DFT results

Crystal  Space group  System  Theory  Remark  Result
m-ZrO2  -  (Cl(O)–C(O)) defect complex, charge 0, spin 1/2, on the O site with 4 Zr at a mean 2.21 Å and the O site with 3 Zr at a mean 2.09 Å, about C1 symmetry, nucleus: Zr with 6 O at 2.09 to 2.23 Å, 1 C at 2.27 Å and 1 Cl at 3.24 Å, 2.27 Å from the atom with the most spin  HSE06 hybrid DFT  this charge is never the stable one  e²qQ/h (⁹¹Zr) 26.7 MHz; nuclear quadrupole coupling asymmetry η 0.68; spin density integrated over the atom's Voronoi cell 0.005 electrons; atomic s spin population ρs (PAW sphere) -0.001 electrons; f-projected spin magnetization within the atom's PAW sphere 0.001 electrons
ordered Hf0.5Zr0.5O2  Pc, #7  (W(Hf)–Al(Zr)) defect complex, polar orthorhombic phase, Hf and Zr in alternate (001) planes, charge -2, spin 3/2, about C1 symmetry, nucleus: Zr with 7 O at 2.02 to 2.41 Å, 3.06 Å from the atom with the most spin  PBEsol on HSE06 geometries  not checked against measurements  e²qQ/h (⁹¹Zr) 28.6 MHz